Computed values

Within r²SCAN, CuGeAsTe in Pmn2₁ is found to have a volume per atom of 24.4 Å³/atom.

stannite-type copper cadmium tin selenide was studied in r2SCAN+rVV10, where its light transmittance τv of a layer of thickness 10 nm under daylight illumination equals 62 %, its plasmonic FOM (−Re ε/Im ε) at 633 nm equals 0.00, its reflectance R at λ = 633 nm equals 25 %, its variation of reflectance R with polarisation at 633 nm equals 4 points and its a* minus b* in the CIE L*a*b* colour space equals 1.4.

Within r²SCAN, the (221) surface of B2 IrAl in Pm-3m is found to have a surface energy of 2.42 J/m^2.

Ce₅Ga₂Ge in I4/mcm was studied in r²SCAN, where its theoretical energy band gap equals 0.00 eV.

Within r²SCAN, the (11-21) surface of LaPtIn in P-62m is found to have a surface energy of 0.98 J/m^2.

BaLu₂Te₄ in Pnma (gap: G0W0) was studied in r2SCAN with the gap of G0W0@r2SCAN, with independent particles, where its largest principal refractive index in the long-wavelength limit equals 2.65 and its effective single-oscillator energy equals 5.1 eV.

HfIr₂ in I4₁/amd was studied in r²SCAN, where its theoretical energy band gap equals 0.00 eV.

Ag₂CdSnTe₃S in Cm was studied in HSE06, where its theoretical energy band gap equals 0.64 eV.